{"formula": "Q³ α-cristobalite SiO2(101) surface (4.9 SiOH nm⁻²)", "case": "band of the Si-O stretch of OH bonded to Si (mixed with the bend of OH bonded to Si; motion of the slab's own bonds; 5 modes per cell) at the reacting site before the step O-SiMe3* + MoO2Cl2 → O-MoO2Cl* + SiMe3Cl (earlier: SiMe3(NMe2) binds at O-H and loses NMe2 as HNMe2), 1.6 nm² supercell", "xc": "DFT (PBEsol)", "remark": "such values missed their lab check in r2SCAN+rVV10", "intensity-weighted band centre (harmonic) [1/cm]": 903}